Computed values

With DFT (PBEsol), we obtain for NOTi2 in P4/mmm an average volume per atom of 9.4 Å³/atom.
Calculations on Ag2FeNiZn4 in P4/mmm with DFT (PBEsol) yield an average volume per atom of 13.5 Å³/atom.
Calculations on ScInTe2 in R3m with PET-OMat-S (machine-learned potential) yield an average volume per atom of 31.4 Å³/atom.
Calculations on Co2Si2Ti in I4/mmm with BEEF-vdW yield an average volume per atom of 12.8 Å³/atom.
Calculations on Au2Cs2SeTe in Amm2 (SL with (m, n) = (1, 1)) with hybrid DFT (HSE06) yield an average volume per atom of 41.5 Å³/atom.
With DFT (PBEsol), we obtain for NbFeNi2 in P4/mmm an average volume per atom of 11.8 Å³/atom.
Calculations on Ba3Ca4Si2Sn2Sr in P1 (SL with (m, n) = (2, 2)) with DFT (r2SCAN) yield an average volume per atom of 34.9 Å³/atom.
With DFT (PBEsol), we obtain for Co3Ge4PtZr2 in P-4m2 an average volume per atom of 14.8 Å³/atom.
Calculations on BrClK2 in P4/mmm (SL with (m, n) = (1, 1)) with r²SCAN+D4 yield an average volume per atom of 33.3 Å³/atom.
Calculations on GeLi2Te3 in Imm2 with hybrid DFT (HSE06) yield an average volume per atom of 30.2 Å³/atom.
Calculations on NaLiTa2O6 in R3 (2 + 2 superlattice) with SCAN yield an average volume per atom of 11.2 Å³/atom.
Calculations on Cs2Al2BiAsH2 in P3m1 (1 + 1 superlattice) with HISS yield an average volume per atom of 27.2 Å³/atom.